Within r2SCAN, tetragonal Rb2PdI5 (P4/mmm, #123) is found to have a ρ$_{calc}$ of 4.33 g/cm^3, an energy relative to competing phases of 14 meV atom⁻¹ and an E$_{coh}$ of 2.46 eV per atom.